First-principles data

With r²SCAN, we obtain for monoclinic Cu$_{3}$SbS$_{3}$ (P2$_{1}$/c) a band centre from the valence band top (filled shells, S 3p) of -4.30 eV.
With r2SCAN+rVV10, we obtain for triclinic FrGaSeS (P-1) a volume of 32.8 Å³/atom.